DFT results

RPBE on r²SCAN geometries predicts that Hf diffusion via vacancies in tetragonal Nb4N3 (I4/mmm) (on the Nb sublattice, in a pair with one Nb vacancy) (remark: not checked against measurements) has a vacancy–solute binding energy, positive for attraction of 0.09 eV.
PBEsol on r²SCAN geometries predicts that Fe migration by the vacancy mechanism in PtAl2 (Fm-3m) (on Al's site, paired with a vacancy of Al) (remark: not checked against measurements) has a vacancy–solute binding energy, positive for attraction of -0.02 eV.